First-principles data

Al4Ag8Ba in No. 139 by DFT-r2SCAN → Ba 5d partial density of states at the Fermi level per eV per Ba atom 0.71, Ag 4d partial density of states at the Fermi level per eV per Ag atom 0.050, Al 3p partial density of states at the Fermi level per eV per Al atom 0.39
Al5Mn in No. 140 by DFT-r2SCAN → electronic density of states at the Fermi level N(EF) 0.46 per eV per atom